According to HSE06, an Al dopant on a Hf site neighboring interstitial Li in baddeleyite-type hafnium(IV) oxide (charge +1, spin 1/2, about C1 symmetry, nucleus: Hf with 7 O at 2.05 to 2.23 Å, 2.2 Å from the atom with the most spin) has a spin-up minus spin-down electron count in the atom's Voronoi cell of -0.016 electrons, a s-projected spin magnetization within the atom's PAW sphere of -0.001 electrons, a PAW-sphere p spin population of the atom of -0.001 electrons and a d-projected spin magnetization within the atom's PAW sphere of -0.016 electrons.